Zr4HfSiN2 (space group P-6m2), +2.4% biaxial strain in the (0001) plane by HSE12s → calculated band gap 0.00 eV
tetragonal HfFePd6 (space group P4/mmm, no. 123) by r2SCAN+rVV10 → volume 14.9 Å³/atom
rhombohedral ordered TiSe1.5Te0.5 (space group R3m, no. 160) by rVV10 → volume 24.1 Å³/atom
orthorhombic Hf3WCo2Ge3 (space group Amm2, no. 38), constrained to the Ti3WCo2Ge3 lattice by AM05 → calculated band gap 0.00 eV
BeO (space group P42/mnm), +3% biaxial strain in the (100) plane by r2SCAN meta-GGA → hole mass (harmonic mean over directions) 1.476 m_e, median energy of the optical transitions 14.75 eV, energy relative to the unstrained cell 16.36 meV/atom, mean in-plane stress, positive in tension 12.23 GPa
SnTiO4 (space group Cc) by DFT-LDA (remark: doubtful) → hole mass (harmonic mean over directions) 4.383 m_e
trigonal Ta2N (space group P-31m, no. 162), under uniaxial strain of +2.4% in the [1-100] direction by DFT-LDA → density of states within about 0.2 eV of the Fermi level 0.372 states/eV per atom
monoclinic Pt5Ni7 (space group P2, no. 3) by GGA-PBEsol → calculated band gap 0.00 eV
monoclinic Mn2Fe5Ni3 (space group P2/m, no. 10) by optPBE-vdW (remark: doubtful) → energy of formation -0.01 eV/atom
Ir2Rh3Pt2 (space group C2/m) by r2SCAN+rVV10 → density of states within about 0.2 eV of the Fermi level 1.293 states/eV per atom
tetragonal Be8CoIrAl2 (space group P-4m2, no. 115) by mBJ → onset of strong absorption (10 per μm) 1.087 eV, reflectance at 589 nm 48.91 %, refractive index at 589 nm 4.453, extinction coefficient at 589 nm 2.264, refractive index at 193 nm 1.952, extinction coefficient at 193 nm 2.607
monoclinic ordered Zr0.5Ti0.5Se2 (space group C2, no. 5) by HSE12s+SOC → calculated band gap 0.40 eV